DFT results

Si, Co substitutional, charge 0, spin 1/2, about C3v symmetry, nucleus: Si with 4 Si at 2.35 to 2.36 Å, 5.91 Å from the atom with the most spin, mean of 3 alike; HSE06 (remark: not fully relaxed; may be spin-contaminated); net spin on the atom (in its Voronoi cell) 0.013 electrons; net s spin on the atom (in its PAW sphere) 0.001 electrons; net p spin on the atom (in its PAW sphere) 0.005 electrons
monoclinic HfO2 (P21/c), substitutional N impurity at the O site adjacent to a substitutional N impurity at the O site, charge +1, spin 1/2, on the O site with 3 Hf at a mean 2.08 Å and the O site with 3 Hf at a mean 2.08 Å, about C1 symmetry, nucleus: Hf with 6 O at 2.04 to 2.26 Å and 1 N at 2.19 Å, 3.04 Å from the atom with the most spin; r2SCAN on HSE06 geometries; net spin on the atom (in its Voronoi cell) 0.037 electrons